| Compound | Symmetry | System | Method | Result | lab value |
|---|---|---|---|---|---|
| rhenium telluride (ReTe3) | I4mm, no. 107 | - | r2SCAN+rVV10 | magnetic moment 0.00 μB/atom | - |
| sodium lithium magnesium telluride (NaLi5MgTe4) | C2/c, no. 15 | - | optB86b-vdW | magnetic moment 0.00 μB/atom | - |
| strontium bismuth selenide (SrBiSe2) | P4/mmm, no. 123 | - | r2SCAN+rVV10 | formation energy -1.26 eV/atom | - |
| CdSe | Fm-3m | - | r2SCAN+rVV10 | formation energy -0.67 eV/atom | CdSe (hexagonal, P63mc): formation enthalpy = -144.8 kJ/mol (298 K) |
| Ir36Zn21Al12Si3H | Cm, no. 8 | NSP calculation | DFT-r2SCAN | formation energy -0.56 eV/atom | - |
| zinc monoselenide (ZnSe) | P3, no. 143 | - | r2SCAN+rVV10 | formation energy -0.80 eV/atom | ZnSe (F-43m): formation enthalpy = -163 kJ/mol (298 K) |
| Mn2TaGa intermetallic | Fm-3m, no. 225 | - | DFT-r2SCAN | formation energy -0.15 eV/atom | - |
| scandium oxysulphide (Sc2O2S) | P63/mmc, no. 194 | - | DFT-r2SCAN | magnetic moment 0.00 μB/atom | - |
| gadolinium bismuth oxide (Gd13Bi3O24) | Pm, no. 6 | - | DFT-r2SCAN | volume 14.5 Å³/atom | - |
| calcium copper silicide (Ca3Cu4Si2) | Cmmm, no. 65 | - | DFT-PBEsol | density 4.12 g/cm³; energy above competing phases 104 meV/atom; states at Fermi level 0.48 per eV per atom | - |
| Lu4Ta11ReO36 | P1 | - | r2SCANh | volume 12.1 Å³/atom | - |
| LiAgZn2Si2O6(OH)2 | P1, no. 1 | - | DFT-HSE06 | calculated band gap 3.60 eV | - |